Simulation summary

| formula | space group | case | method | remark | result |
|---|---|---|---|---|---|
| SiO2(101) surface (α-cristobalite) bearing 4.9 OH/nm² as single silanols | - | reaction O-Si(nPr)(OMe)2* + H2O → O-Si(nPr)(OH)(OMe)* + MeOH (co-reactant's ligand exchange; following O-H* + Si(nPr)(OMe)3 → O-Si(nPr)(OMe)2* + MeOH; the grafted Si is bonded to one O of the surface), 1.63 nm² cell | ωB97M-V//r2SCAN+rVV10 with a CCSD(T) cluster correction | not checked against measurements | reactant adsorption energy (negative if bound) -0.66 eV; reaction energy with both reactants and products at infinite separation 0.19 eV; ΔE_rxn from the separated reactants to the adsorbed products, prior to desorption -0.39 eV; E_des (product) 0.58 eV |
| amorphous InGaZnO_x (In/Ga/Zn molar ratio 5/1/3) | - | Zn atom (bonded to 4 O; 2.55 Å from the defect) at an O vacancy holding two H (charge +2; as one H on metal and a hydroxyl; the missing O was bonded to 3 In and 1 Ga; nearest metals Ga at 1.8 Å, In at 2.3 Å, In at 2.3 Å, In at 2.3 Å and In at 3.5 Å) | r²SCAN | such values missed their lab check; a learned potential made the glass | ⁶⁷Zn quadrupole coupling constant (C_Q) 36.7 MHz; asymmetry ηQ of the quadrupole coupling tensor 0.50 |
| w-GaN:Sc with Sc at 25% of cation sites, located in every other (0001) cation plane | - | stress-free, Ga36Sc12N48 cell, single domain | PBEsol | the same calculation in r2SCAN+rVV10 missed its lab check | piezoelectric charge constant d33 6.3 pm/V; piezoelectric charge constant d31 -2.7 pm/V; piezoelectric charge constant d15 -4.5 pm/V; d33,f piezo coefficient of a clamped thin film (c-axis direction) 4.15 pm/V |
| iron-doped Hf0.5Zr0.5O2 in the polar Pca2_1 phase, Fe on 6.25% of cation sites with compensating V_O on 1.56% of O sites | - | stress-free, one quasi-random Hf15Zr15Fe2O63 cell, uniform polarization reversal with oxygen crossing the cation planes, through Pbcm | LDA | the same calculation in r2SCAN+rVV10 missed its lab check; real films switch at far lower fields | intrinsic switching field from the maximum slope of the energy path, forward 14.5 MV/cm; intrinsic coercive field from the maximum slope of the switching path, backward 14.6 MV/cm |
| single In atom on free-standing ML 1T-PtS2 with a top-bottom S vacancy pair at the shortest possible separation | - | - | RPBE on r2SCAN+rVV10 geometries | the same calculation in r2SCAN+rVV10 missed its lab check; the empty opening is metastable | E_bind at the most favourable binding site, free-atom reference, positive when bound 2.27 eV; ETS − E_free atom for penetration through the sheet -0.37 eV; energy of the lowest-energy site referenced to the adatom on the pristine sheet -1.31 eV; energy at the top of the pass-through path measured from the adatom state on the pristine monolayer 0.60 eV |
| gas-phase reaction Ti(vinyl)(NMe2)3 → TiH(NMe2)3 + C2H2 | - | - | ωB97M(2)//PBE0-D3(BJ) | not checked against measurements | ΔrH(298 K) 176.9 kJ/mol |
| CH3CH2CH2CH(ads) → CH3CH2CH2C(ads) + H(ads) on NiSi(010) (Ni/Si termination, b < a < c) | - | - | harmonic transition-state theory on rev-vdW-DF2 | this method missed its lab check on barriers | log10(kf/s⁻¹) at 200 °C 5.3; log10(kf/s⁻¹) at 300 °C 6.7; log10(kf/s⁻¹) at 400 °C 7.7; common logarithm of the rate constant of the back reaction in s⁻¹ per site, at 300 °C and unit coverages 7.7 |
| wurtzite ZnO | P6_3mc, no. 186 | interstitial potassium atom, with the pure elements as reservoirs | rev-vdW-DF2 with HSE06 band edges | a lower state may be missing; not checked against measurements | formation energy with the Fermi level at midgap 1.95 eV; ground-state defect charge for EF − EV = Eg/2 1 e |
| wurtzite AlN | - | interstitial ruthenium atom, in the lowest form on its migration path | PBEsol | a rival form or path lies close; not checked against measurements | relaxation volume ΔV_rel of the +2 charge state, Fermi energy at the valence band edge 11.2 Å³; relaxation volume for q = +2, EF at the CBM 24.4 Å³ |
| gaseous WCl3Br | - | name: bromotrichlorotungsten | r2SCAN-D4//ωB97X-D3(BJ) | the singlet is spin-contaminated, so the true gap is probably about twice this | S–T gap E_singlet − E_triplet (without ZPVE) 0.37 eV |
| elementary step CH3C(CH)CH2* + * → CH3C(CH)CH* + H* on W(110) | - | - | optB88-vdW//rev-vdW-DF2 | not checked against measurements | ΔE_rxn (species adsorbed separately) -0.52 eV |
| beta-Ga2O3 | C2/m | vacancy of Ga, charge 0, spin 1/2, on the Ga site with 4 O at a mean 1.84 Å, about C1 symmetry, nucleus: Ga with 4 O at 1.83 to 1.85 Å, 3.98 Å from the atom with the most spin | r2SCAN on HSE06 geometries | this charge is never the stable one; the isotropic part lacks core polarization; in a test radical the isotropic part was over 25% off the all-electron value | gallium-69 contact hyperfine constant 4.39 MHz; axial hyperfine coupling constant b of ⁶⁹Ga (with A∥ = a + 2b) 1.14 MHz |
| reaction Cu(hfac)2* → Cu(hfac)* + hfac* on Al-terminated θ-CuAl2(001) precovered with 2.7 C2H5 per nm² | - | 1.83 nm² cell, hfac: hexafluoroacetylacetonate | harmonic transition-state theory on rev-vdW-DF2 | this method missed its lab check on clean surfaces' barriers; the surface itself rearranges; it may split as it lands; DFT didn't follow the whole path; may be too fast, as any rise to the separated fragments isn't counted | log10(kf/s⁻¹) at 200 °C 9.1; log10(kf/s⁻¹) at 300 °C 9.7; log10(kf/s⁻¹) at 400 °C 10.2 |
| gaseous TaOI2 | - | name: diiodooxotantalum | ωB97X-D3(BJ) | - | net atomic charge of tantalum in the Hirshfeld scheme 0.54 e; net atomic charge of oxygen in the Hirshfeld scheme -0.36 e; Hirshfeld charge on each I atom -0.09 e; net Hirshfeld spin population at the Ta site 0.98; net Hirshfeld spin population at the O site -0.01; Hirshfeld ρs per I atom 0.01 |
| monolayer WS2 with an adsorbed Al_2 cluster | - | lowest form found, unreacted with the surface | HSE06+D3(BJ)//r2SCAN+rVV10 | the same calculation in r2SCAN+rVV10 missed its lab check; the program warned about an electronic state | Eb/n relative to isolated adatoms (positive = attractive) 0.40 eV; detachment energy of one atom to an isolated adatom 0.79 eV; Eb/n relative to isolated gas-phase atoms (positive = bound) 1.59 eV |
| O-precovered Ru(0001) (θ_O = 0.25 ML, hcp hollows, 2×2) with F adsorbed at 15.9 atoms/nm² | - | reaction 1/2 F2(g) → F(surface), 1.01 nm² cell | RPBE//r2SCAN+rVV10 | r2SCAN+rVV10 missed its lab check; a rebuilt layer, which a real surface needn't reach | mean differential reaction energy over the range from zero to this coverage -2.09 eV; average reaction energy from 11.9 per nm² to this coverage -1.51 eV |
| reaction RhCl(PF3)2(g) + 1/2 H2O2(g) → Rh(s) + 2 PF3(g) + 1/2 O2(g) + HCl(g) | - | - | ωB97M-V with measured sublimation enthalpies | this method missed its lab check | 298 K reaction enthalpy 0.04 eV |
| amorphous indium gallium oxide with an atomic In:Ga ratio of 3:1 | - | In atom (bonded to 6 O; 3.55 Å from the defect) at interstitial H (charge +1; as a hydroxyl; nearest metals In at 2.7 Å, In at 2.8 Å, In at 2.8 Å, Ga at 3.0 Å and In at 3.2 Å) | r²SCAN | such values missed their lab check, which had only other elements; a learned potential made the glass; includes a lasting rearrangement of the glass | ¹¹⁵In quadrupolar coupling constant C_Q -141 MHz; asymmetry ηQ of the quadrupole coupling tensor 0.32 |
| low-density a-InGaZnO4 model with ρ = 5.24 g·cm⁻³ | - | O atom (bonded to 2 In and 1 Zn at 1.99 to 2.09 Å), defect-free, quenched sample 7 | r2SCAN with semicore states | such values missed their lab check; a learned potential made the glass | ¹⁷O quadrupole coupling constant (C_Q) 5.16 MHz |
| gas-phase reaction MoO2Br2 + cyclo[NHSiH2NHSiH2] → MoO2(NHSiH2NHSiH2Br)Br | - | second reactant: a molecular model of a silazane ring of two Si; surface modeled: silicon nitride | PW6B95-D3(BJ)//ωB97X-D3(BJ) | not checked against measurements; a structure keeps a stray imaginary mode | enthalpic barrier at 298 K from infinitely separated reactants along the singlet reaction path -5.6 kJ/mol |
| isolated Ni adatom on NH-terminated TiN(111) (1 ML NH on the sites of the next N layer) | - | - | rev-vdW-DF2 | the same calculation in r2SCAN+rVV10 missed its lab check on barriers; an idealized termination | activation energy for adatom hopping along the easiest direction 1.209 eV |
| Si(100)-(2×1) with Cl-saturated dimers (1 Cl on each dimer Si) | - | one impact of a neutral 25 eV Ar atom, incident along the normal, aimed at a point 0.1 Å from the middle of the widest gap between the top atoms, on a line that passes 1.90 Å from Si 1.2 Å below the top and 0.15 Å from Si 2.5 Å below the top, slab at 0 K, depths below the host's highest atom, negative above it | r2SCAN molecular dynamics | one trajectory, not a mean | potential energy gained by the system at time 556 fs 11.21 eV |
| amorphous InGaZnO_x (In/Ga/Zn molar ratio 1/1/2) | - | O atom (neighbours Zn at 1.95 Å (which has 5 O), Zn at 1.99 Å (4 O), In at 2.10 Å (5 O), Zn at 2.12 Å (4 O)), defect-free, quenched sample 3, 1 eV broadening, energy scale calibrated to ZnO's measured peak | r2SCAN with a full core hole | not checked against measurements; a learned potential made the glass | O K-edge absorption intensity at the top of peak 1 of 3 (as a cross section) 1.20 Mb; O K-edge absorption cross section at the 2nd of 3 peaks 0.52 Mb; σ_peak (O K-edge XAS, peak 3 of 3) 0.44 Mb |
| the gas-phase reaction CH3CH2SH + SiCl(OSiH3)3 → HCl + Si(OSiH3)3(SCH2CH3) | - | second reactant: a molecular model of a chloride; surface modeled: silica | r2SCAN-D4//ωB97X-D3(BJ) | not checked against measurements | enthalpic barrier at 298 K from infinitely separated reactants along the singlet reaction path 92.5 kJ/mol |
| the gas-phase dissociative ionization e⁻ + Zn(OH)(dmap) → Zn(OH) + dmap⁺ (rearranged) + 2 e⁻ | - | dmap: 1-dimethylamino-2-propoxo | B2GP-PLYP-D3(BJ)//ωB97X-D3(BJ) | not checked against measurements | thermodynamic energy threshold E_thr at 0 K 9.03 eV |
| clean (110) facet of Mo | - | reaction [C5H7O2]* + Mo(CO)6 → [C5H7O2]Mo(CO)5* + CO at a full inhibitor layer of acetylacetone (enol) (bound by Hacac → C5H7O2* + ½ H2; 3.3 per nm²), 1.54 nm² cell | r2SCAN+rVV10 | not checked against measurements | reaction energy from the separated reactants to the adsorbed products 1.16 eV; reaction energy to the fully separated products, referenced to the separated reactants 1.19 eV |
| one additional N atom incorporated in an amorphous Ta36Si14N50 matrix | - | in one cell, at the highest saddle of the easiest endless path, with nearby atoms Ta 1.89, Ta 1.99, Ta 2.23 Å away, without zero-point energy | PBEsol on rescaled r2SCAN geometries | not checked against measurements; the glass itself settled at a site, which makes this unsure; a saddle's energy may be too low, if the glass itself settled; exchange with the host's own atoms wasn't searched, and may be easier; for H in metallic glasses such barriers are mostly above the measured ones; a learned potential made the glass | Ea for diffusion 2.86 eV |
| dissociation of adsorbed SiF4 into SiF3* and F* on Si-terminated Mo3Si(110) | - | - | RPBE//rev-vdW-DF2 | - | apparent activation barrier, referenced to the gas-phase reactant 1.15 eV |
| bilayer of α-In2Se3-type Ga2S3 (fourfold side down) in AbBcA CaAbC stacking | - | sites lettered from the bottom, anions in capitals | HSE06 on r2SCAN+rVV10 geometries | not checked against measurements | valence band edge relative to the vacuum level above the top surface (at 0.31 of the distance from Γ to M) -7.509 eV; proportion of the valence-band-edge state localised in layer 1 from the bottom 0.00 %; proportion of the valence-band-edge state localised in layer 2 from the bottom 100 %; E_CBM(M) − E_vac (top side) -6.416 eV; fraction of the CBM state localized on layer 1 from the bottom 99 %; fraction of the CBM state localized on layer 2 from the bottom 1 % |
| clean C54-TiSi2(001) | - | reaction AcOH → C2H3O2* + H* (by C-H scission; AcOH = acetic acid), 1.57 nm² cell | RPBE//r2SCAN+rVV10 | r2SCAN+rVV10 missed its lab check on barriers; includes a rearrangement of the surface; the slab has a lower form | reaction barrier from the adsorbed state 1.44 eV |
| t-ZrO2 (110) slab in vacuum (P42/nmc, 6 cation layers) | - | indexed on a 3.6 × 3.6 × 5.2 Å cell, with 3 H2O taken up on each face per 26 Å² cell | r2SCAN on r2SCAN+rVV10 geometries | not checked against measurements | ΔE vs. bulk m-phase (P21/c) and free H2O at 0 K -78.3 meV per cation; parent-crystal ΔE vs. bulk monoclinic (P21/c) 79.8 meV per cation |
| IrOCp adsorbed on Ir(111) | - | - | rev-vdW-DF2 | this method missed its lab check | formation energy (reference phases: Ir(s), CH4(g), H2O(g), H2(g)) 5.54 eV |